r2SCAN meta-GGA gives HgZr₃ (space group Pm3̄n, no. 223) a shear modulus of elasticity of 64 GPa and a tensile modulus of 161 GPa.
band alignment (HSE06, as a correction to r²SCAN+rVV10) predicts that a (112̄0)-oriented surface of Ba₈Nb₄O₂₄Ti₃ (space group P3m1, no. 156) (remark: a learned potential puts a cut that couldn't be used 0.31 J/m² lower) has a HSE06 minimum band offset relative to rutile TiO₂ of -1.30 eV, an energy barrier for hole transfer from rutile-phase TiO₂ calculated with HSE06 of -1.30 eV and a CBO with respect to rutile TiO₂ (HSE06, lowest-energy surface) of 1.48 eV.
r2SCAN meta-GGA gives the (0001) surface of K2CO3 (space group P63/mmc) a surface energy σ of 0.29 J/m².
r²SCAN+rVV10 predicts that Cd₃HgTe₄ (space group I4̄2m, no. 121) has an elongation of the equilibrium morphology of 1, a flatness of the equilibrium crystal shape of 1.003, a percentage area of the main crystallographic form in the equilibrium habit of 66 %, an average surface energy γ_avg of the Wulff particle of 0.34 J/m², a formation energy E_f of 5 nm NPs of -0.326 eV per atom and an ECS sphericity of 0.91.